{"formula": "wurtzite Al0.67Sc0.33N(0001) thin film sandwiched between TiN(001) electrodes under short-circuit conditions", "case": "8 cation planes thick, ordered alloy with zigzag chains of the rarer cation, rock-salt TiN strained to fit the film, abrupt single-domain model, at the interface that the polarization points toward", "xc": "r²SCAN+rVV10", "remark": "not checked against measurements; the electrode is strained by up to 5.6%", "Al(film)–Ti(electrode) contacts per unit interface area [per nm²]": 21.7, "closest Al(film)···Ti(electrode) contact [Å]": 2.81, "avg. contact length, film Al to electrode Ti [Å]": 3.04, "Sc(film)–Ti(electrode) contacts per unit interface area [per nm²]": 14.5, "closest Sc(film)···Ti(electrode) contact [Å]": 2.92, "avg. contact length, film Sc to electrode Ti [Å]": 3.31}
{"formula": "a shorted capacitor of wurtzite AlN (0001) between Ti-ended TiC(111) electrodes", "case": "8 cation planes thick, rock-salt TiC strained to fit the film, abrupt single-domain model, at the interface that the polarization points toward", "xc": "r²SCAN+rVV10", "remark": "not checked against measurements; the film reconstructed here", "Al(film)–Ti(electrode) contacts per unit interface area [per nm²]": 36.0, "closest Al(film)···Ti(electrode) contact [Å]": 2.95, "avg. contact length, film Al to electrode Ti [Å]": 2.95}
{"formula": "short-circuited TiN(111)/AlN(0001)/TiN(111) capacitor with a wurtzite film and Ti-terminated electrodes", "case": "16 cation planes thick, rock-salt TiN strained to fit the film, abrupt single-domain model, at the interface that the polarization points toward", "xc": "r²SCAN+rVV10", "remark": "not checked against measurements; the film reconstructed here", "Al(film)–Ti(electrode) contacts per unit interface area [per nm²]": 36.0, "closest Al(film)···Ti(electrode) contact [Å]": 2.89, "avg. contact length, film Al to electrode Ti [Å]": 2.89}